First-principles data

Calculations on an In atom (neighbours O at 2.09, 2.12, 2.12, 2.21 and 2.51 Å; nearest metal Ga at 3.13 Å; 2.74 Å from the defect) at interstitial H (charge +1; as a hydroxyl; nearest metals Zn at 2.5 Å, In at 2.6 Å, In at 2.6 Å, In at 2.7 Å and Ga at 2.9 Å) in reduced-density amorphous InGaZnO4 (ρ = 5.53 g cm⁻³) with r²SCAN ΔSCF (remark: not checked against measurements; a learned potential made the glass; without the cell's charged background, about 0.2 eV higher per unit of positive charge) yield an In 3d chemical shift in binding energy, referenced to the average of all In sites in the defect-free film of 0.70 eV.
With LAK ΔSCF on r²SCAN geometries, we obtain for an In atom (with a share of the trapped electrons; neighbours O at 2.19, 2.21, 2.35 and 2.39 Å; nearest metal Ga at 2.83 Å; 3.14 Å from the defect) at interstitial H (charge -1; as a hydroxyl; nearest metals Ga at 2.5 Å, Ga at 2.6 Å, Ga at 2.6 Å, In at 2.9 Å and In at 2.9 Å) in amorphous oxide with a metal composition of In:Ga:Zn = 2:3:1 (remark: not checked against measurements; a learned potential made the glass; it may ionize in a larger cell; metals trap two of the electrons, and in HSE06 such forms are almost never as stable as charge +1; without the cell's charged background, about 0.2 eV higher per unit of positive charge) an In 3d chemical shift in binding energy, referenced to the average of all In sites in the defect-free film of -0.62 eV.
With r²SCAN ΔSCF, we obtain for an In atom (with a share of the trapped electrons; neighbours O at 2.12, 2.19, 2.27 and 2.44 Å; nearest metal Zn at 3.04 Å; 2.59 Å from the defect) at interstitial H (charge -1; as a hydroxyl; nearest metals Zn at 2.5 Å, Ga at 2.5 Å, In at 2.6 Å, Zn at 2.6 Å and Zn at 2.9 Å) in amorphous oxide with a metal composition of In:Ga:Zn = 1:3:6 (remark: not checked against measurements; a learned potential made the glass; metals trap two of the electrons, and in HSE06 such forms are almost never as stable as charge +1; includes a lasting rearrangement of the glass; without the cell's charged background, about 0.2 eV higher per unit of positive charge) an In 3d chemical shift in binding energy, referenced to the average of all In sites in the defect-free film of -0.52 eV.
With LAK ΔSCF on r²SCAN geometries, we obtain for an In atom (with a share of the trapped electrons; neighbours O at 2.13, 2.21, 2.29 and 2.36 Å; nearest metal Zn at 2.83 Å; 1.67 Å from the defect) at an O vacancy (charge 0; the missing O was bonded to 2 In and 1 Zn; nearest metals Zn at 1.7 Å, In at 1.7 Å, In at 2.1 Å, In at 3.2 Å and In at 3.4 Å) in amorphous InZnO_x (In/Zn = 1/1) (remark: not checked against measurements; a learned potential made the glass) an In 3d chemical shift in binding energy, referenced to the average of all In sites in the defect-free film of -0.08 eV.
Calculations on an In atom (neighbours O at 2.07, 2.07, 2.09, 2.09 and 2.29 Å; nearest metal In at 3.12 Å) in amorphous In-Ga oxide (In:Ga = 3:1) (defect-free, quenched sample 2) with LAK ΔSCF on r²SCAN geometries (remark: not checked against measurements; a learned potential made the glass) yield an In 3d chemical shift in binding energy, referenced to the average of all In sites in the defect-free film of -0.17 eV.
Calculations on an In atom (neighbours O at 2.07, 2.22, 2.26, 2.29 and 2.30 Å; H at 1.81 Å; nearest metal In at 3.14 Å; 1.81 Å from the defect) at an O vacancy holding two H (charge 0; as two H on metals; the missing O was bonded to 4 In; nearest metals In at 2.1 Å, In at 2.2 Å, In at 2.3 Å, In at 2.3 Å and In at 3.4 Å) in amorphous oxide with a metal composition of In:Ga:Zn = 10:1:1 with LAK ΔSCF on r²SCAN geometries (remark: not checked against measurements; a learned potential made the glass) yield an In 3d chemical shift in binding energy, referenced to the average of all In sites in the defect-free film of 0.18 eV.
Calculations on the N_{O}–V_{In} pair in c-In2O3 (charge +2, on the In site with 6 O at 2.13 to 2.23 Å, atom: In with 5 O at 2.07 to 2.17 Å, 2.3 Å from the defect) with r²SCAN ΔSCF (remark: such values missed their lab check, which had only other elements) yield an In 3d XPS chemical shift vs. the equivalent site in the defect-free crystal of 1.11 eV, an In 3d core-level shift with respect to the site-averaged pristine bulk value of 1.12 eV, an initial-state component of the indium 3d XPS chemical shift, referenced to the same crystallographic site in the defect-free host of 1.16 eV and a final-state contribution to the In 3d core-level shift relative to the same site in the perfect crystal of -0.05 eV.
Calculations on an In atom (with a share of the trapped electrons; neighbours O at 2.07, 2.17, 2.26 and 2.37 Å; nearest metal Ga at 2.65 Å; 1.45 Å from the defect) at an O vacancy (charge 0; the missing O was bonded to 1 In and 3 Ga; nearest metals In at 1.5 Å, Ga at 1.6 Å, Ga at 2.7 Å, Ga at 2.7 Å and Ga at 3.1 Å) in amorphous InGaO_x (In/Ga = 1/1) with r²SCAN ΔSCF (remark: not checked against measurements; a learned potential made the glass; includes a lasting rearrangement of the glass) yield an In 3d chemical shift in binding energy, referenced to the average of all In sites in the defect-free film of -0.42 eV.
With r²SCAN ΔSCF, we obtain for the nearest metal to an H on metal at interstitial H (charge -1) in amorphous In-Ga-Zn oxide (In:Ga:Zn = 2:1:2) (remark: not checked against measurements; a learned potential made the glass; without the cell's charged background, about 0.2 eV higher per unit of positive charge; some sites aren't minima in HSE06; some sites include a lasting rearrangement of the glass; most sites probably have a lower form) an In 3d XPS binding-energy shift from the element's average in the defect-free film (mean over 4 In-occupied sites) of -0.12 eV, a minimum In 3d core-level binding-energy shift over 4 In sites (relative to the In mean in the defect-free film) of -0.43 eV and an In 3d core-level binding energy shift relative to the In average in the defect-free film (maximum over 4 sites where the atom is In) of 0.17 eV.
Calculations on a metal with a share of the trapped electrons at interstitial H (charge -1; with two electrons trapped on metals) in amorphous In-Ga-Zn oxide (In:Ga:Zn = 2:2:1) with r²SCAN ΔSCF (remark: not checked against measurements; a learned potential made the glass; without the cell's charged background, about 0.2 eV higher per unit of positive charge; some sites may ionize in a larger cell; some sites aren't minima in HSE06; some sites include a lasting rearrangement of the glass; most sites are probably less stable than at charge +1) yield a mean In 3d core-level binding-energy shift over the 10 sites bonded to 3 O (relative to the In mean in the defect-free film) of -0.27 eV, a mean In 3d core-level binding-energy shift over the 18 sites bonded to 4 O (relative to the In mean in the defect-free film) of -0.40 eV, a mean In 3d core-level binding-energy shift over the 11 sites bonded to 5 O (relative to the In mean in the defect-free film) of -0.47 eV, a Zn 2p XPS binding-energy shift from the element's average in the defect-free film (mean over 6 Zn-occupied sites) of -0.20 eV, a minimum Zn 2p core-level binding-energy shift over 6 Zn sites (relative to the Zn mean in the defect-free film) of -0.28 eV and a Zn 2p core-level binding energy shift relative to the Zn average in the defect-free film (maximum over 6 sites where the atom is Zn) of -0.09 eV.
With LAK ΔSCF on r²SCAN geometries, we obtain for an In atom (neighbours O at 2.06, 2.16, 2.16, 2.18 and 2.28 Å; nearest metal Ga at 3.16 Å; 2.3 Å from the defect) at an O vacancy (charge +2; the missing O was bonded to 2 In, 1 Ga and 1 Zn; nearest metals In at 2.1 Å, In at 2.3 Å, Ga at 2.4 Å, Zn at 2.9 Å and Ga at 3.3 Å) in amorphous In-Ga-Zn oxide (In:Ga:Zn = 3:1:2) (remark: not checked against measurements; a learned potential made the glass; includes a lasting rearrangement of the glass; without the cell's charged background, about 0.2 eV higher per unit of positive charge) an In 3d chemical shift in binding energy, referenced to the average of all In sites in the defect-free film of 0.33 eV.
Calculations on the nearest metal to an H on metal at an O vacancy holding two H (charge 0) in amorphous oxide with a metal composition of In:Ga:Zn = 2:1:1 with r²SCAN ΔSCF (remark: not checked against measurements; a learned potential made the glass; some sites include a lasting rearrangement of the glass) yield an In 3d core-level binding energy shift relative to the In average in the defect-free film (maximum over 5 sites where the atom is In) of 0.64 eV and an intersite spread in the chemical shift of the In 3d photoelectron binding energy (1σ, restricted to the 5 sites where that atom is In) of 0.21 eV.
Calculations on an In atom (bonded to 5 O at 2.06 to 2.33 Å; 2.2 Å from the defect's centre; 1.1 Å into the amorphous In3GaZn2O8 from the interface) at an O vacancy with added 2 H (charge +4; 0.3 Å into the amorphous In3GaZn2O8 from the interface) in a stack of non-crystalline Al2O3 layer over a non-crystalline In3GaZn2O8 underlayer with r²SCAN ΔSCF on HSE06 geometries (remark: atoms' shifts narrowly missed their lab check; one small model of the interface; includes a wider rearrangement of the stack; the passivant doesn't stay bonded at the defect; a lower structure may be missing) yield a ΔBE(In 3d) vs. the interior mean of defect-free amorphous In3GaZn2O8 of 0.71 eV.
With HSE06 ΔSCF on r²SCAN geometries, we obtain for an In atom (neighbours O at 2.05, 2.10, 2.17, 2.18 and 2.20 Å; nearest metal Zn at 3.00 Å; 3.73 Å from the defect) at interstitial H (charge +1; as a hydroxyl; nearest metals Zn at 2.3 Å, Zn at 2.3 Å, Zn at 2.7 Å, Zn at 2.7 Å and Ga at 2.8 Å) in amorphous oxide with a metal composition of In:Ga:Zn = 2:1:3 (remark: not checked against measurements; a learned potential made the glass; without the cell's charged background, about 0.2 eV higher per unit of positive charge) an In 3d chemical shift in binding energy, referenced to the average of all In sites in the defect-free film of 0.02 eV.
With r²SCAN ΔSCF, we obtain for an In atom (neighbours O at 2.07, 2.08 and 2.10 Å; H at 1.71 Å; nearest metal In at 3.15 Å; 1.71 Å from the defect) at an O vacancy holding one H (charge +1; as H on metal; the missing O was bonded to 4 In; nearest metals In at 1.9 Å, In at 2.3 Å, In at 2.3 Å, In at 2.4 Å and In at 3.8 Å) in amorphous oxide with a metal composition of In:Ga:Zn = 5:1:6 (remark: not checked against measurements; a learned potential made the glass; without the cell's charged background, about 0.2 eV higher per unit of positive charge) an In 3d chemical shift in binding energy, referenced to the average of all In sites in the defect-free film of 0.33 eV.
With r²SCAN ΔSCF, we obtain for an In atom (neighbours O at 2.07, 2.07, 2.11, 2.16 and 2.36 Å; nearest metal Zn at 3.11 Å; 2.34 Å from the defect) at an O vacancy (charge +2; the missing O was bonded to 4 In; nearest metals In at 2.0 Å, In at 2.1 Å, In at 2.3 Å, In at 2.6 Å and In at 3.4 Å) in amorphous In-Zn oxide (In:Zn = 2:1) (remark: not checked against measurements; a learned potential made the glass; without the cell's charged background, about 0.2 eV higher per unit of positive charge) an In 3d chemical shift in binding energy, referenced to the average of all In sites in the defect-free film of 0.15 eV.